Simulation summary

Within r2SCAN+rVV10, the reaction Cl* + RuO4 → RuO4Cl* (bound by one of its O in the place of that Cl) on (0001)-oriented β-Si3N4 surface functionalized with chlorine at 6.0 atoms/nm² and NH at 6.0 groups/nm² (1.50 nm² cell) is found to have a dTS(Ru–Cl) of the bond formed in the reaction of 2.70 Å, a dTS(O–Si) of the bond formed in the reaction of 1.88 Å, a dTS(Cl–Si) of the bond cleaved in the reaction of 2.59 Å, a lower bound on the imaginary frequency of the transition state of 109 cm-1 and a ΔZPE‡ relative to the separated reactants of 0.00 eV.
The reaction RuO4 → RuO3(Cl)* + O* (insertion of its Ru=O into the surface's bond to Cl, with what it took from the surface in brackets, in which further bonds part too) on Cu(100) with 0.5 ML Cl in fourfold hollows, c(2×2) (1.01 nm² cell) was studied in r2SCAN+rVV10 (remark: the saddle may be that of another motion), where its dTS(Ru–Cl) of the bond formed in the reaction equals 2.50 Å, its dTS(O–Cu) of the bond formed in the reaction equals 1.93 Å, its smallest of the 4 scissile chlorine–copper bond distances at the transition state equals 3.06 Å, its longest chlorine–copper distance in the transition state among the 4 such bonds broken in the reaction equals 4.56 Å, its lower bound on the imaginary frequency of the transition state equals 57 cm-1 and its ΔZPE‡ relative to the separated reactants equals -0.01 eV.
Within r2SCAN+rVV10, the reaction Cl* + RuO4 → RuO4Cl* (bound by one of its O in the place of that Cl) on chlorinated m-HfO2(-111) (2.3 terminal Cl/nm², 6.9 bridging Cl/nm²) (1.31 nm² cell) (remark: includes the strain of a crowded layer) is found to have a dTS(Ru–Cl) of the bond formed in the reaction of 2.45 Å, a dTS(O–Hf) of the bond formed in the reaction of 2.09 Å, a dTS(Cl–Hf) of the bond cleaved in the reaction of 3.06 Å, a lower bound on the imaginary frequency of the transition state of 48 cm-1 and a ΔZPE‡ relative to the separated reactants of 0.03 eV.